Calculations on the (100) surface of NdRh2Ge2 (#139) (8.2 Å film) with MACE-MPA-0 (machine-learned potential) yield a surface energy γ of 1.33 J/m^2.
Calculations on the (110) surface of PtNi5 (#123) (10.9 Å film) with HSE06 hybrid DFT (remark: doubtful: it includes the strain energy of another functional's geometry) yield a surface energy γ of 1.25 J/m^2.
Calculations on the (010) surface of Mg2CdZnSe4 (#8) (10.4 Å film) with DFT-LDA (remark: doubtful: it includes the strain energy of another functional's geometry) yield a surface energy γ of 0.51 J/m^2.
With MACE-MPA-0 (machine-learned potential), we obtain for the (100) surface of BaIrNiSi2 (#119) (4.0 Å film) a surface energy γ of 1.02 J/m^2.